Zn2SSe in P3m1 by LAK → electron band mass 0.19 m_0